According to transition-state theory on r²SCAN+rVV10, one Cl2 molecule in OSG network (SiCOH) of composition Si₂₂C₂₂O₃₃H₆₆ with as many CH3 groups as silicon atoms (at the bottleneck of one simulation cell, centered 1.33 Å from the nearest atom of the unperturbed glass, shortest guest–host contact Cl···H 2.53 Å) (remark: not checked against measurements; the glass is a bond-switching model; for the intact gas, which may also react with the glass; a lower path may be missing; uncertain by an order of magnitude or more; a real film may be far more permeable) has a log10 of that cell's dilute-gas permeability in mol/(m s Pa) at 25 °C of -24.2, a log10 of that cell's dilute-gas permeability in mol/(m s Pa) at 200 °C of -20.9 and a log10 of that cell's dilute-gas permeability in mol/(m s Pa) at 400 °C of -19.2.
At the transition-state theory on r²SCAN+rVV10 level, one Ne atom in Y₂Si₂O₇ in non-crystalline form (at one cell's bottleneck, in a ring of 3 Y, 2 Si and 5 O atoms, centred 1.42 Å from the nearest atom of the undisturbed glass, closest contact Ne to O 2.32 Å) (remark: not checked against measurements; a learned potential made the glass; bonds of the glass change; uncertain by an order of magnitude or more; a real film may be far more permeable) shows a log10 of that cell's dilute-gas permeability in mol/(m s Pa) at 25 °C of -36.8, a log10 of that cell's dilute-gas permeability in mol/(m s Pa) at 200 °C of -28.4, a log10 of that cell's dilute-gas permeability in mol/(m s Pa) at 400 °C of -24.1 and a log10 of that cell's dilute-gas permeability in mol/(m s Pa) at 900 °C of -19.8.
At the transition-state theory on r²SCAN on r²SCAN+rVV10 geometries level, one Ar atom in amorphous Sc2O3 (remark: not checked against measurements; a learned potential made the glass; uncertain by an order of magnitude or more; a real film may be far more permeable; in some cells a lower path may be missing, or what the saddle joins is unconfirmed, or the top is approximate, as no saddle converged, or the gas only turns or shifts at the saddle) shows a common logarithm of the infinite-dilution permeability in mol m⁻¹ s⁻¹ Pa⁻¹ at T = 25 °C (median of 5 supercells) of -102.0, a common logarithm of the infinite-dilution permeability in mol m⁻¹ s⁻¹ Pa⁻¹ at T = 200 °C (median of 5 supercells) of -69.6 and a common logarithm of the infinite-dilution permeability in mol m⁻¹ s⁻¹ Pa⁻¹ at T = 400 °C (median of 5 supercells) of -53.2.
According to transition-state theory on rev-vdW-DF2 on r²SCAN+rVV10 geometries, one Kr atom in GeS₂ in non-crystalline form (remark: not checked against measurements; a learned potential made the glass; uncertain by an order of magnitude or more; a real film may be far more permeable; in some cells what the saddle joins is unconfirmed, or the barrier is only a lower bound for its path) has a common logarithm of the infinite-dilution permeability in mol m⁻¹ s⁻¹ Pa⁻¹ at T = 25 °C (median of 5 supercells) of -25.5, a common logarithm of the infinite-dilution permeability in mol m⁻¹ s⁻¹ Pa⁻¹ at T = 200 °C (median of 5 supercells) of -21.3 and a common logarithm of the infinite-dilution permeability in mol m⁻¹ s⁻¹ Pa⁻¹ at T = 400 °C (median of 5 supercells) of -19.2.